Computed values

compound, space group, system, functional, mean transverse normal strain [%]
tetragonal YInN2, P4/mmm, +2% uniaxial strain along [110], GGA-PBE, -0.487
Ta2Si3C5, P3m1, -0.75% uniaxial strain along [0001], GGA-PBE, 0.183
trigonal NbMoS3Se, P3m1, +0.5% uniaxial strain along [1-100], PBE+D3(BJ), -0.097
rhombohedral SnSi3, R3m, +1% uniaxial strain along [11-20], GGA-PBEsol, -0.242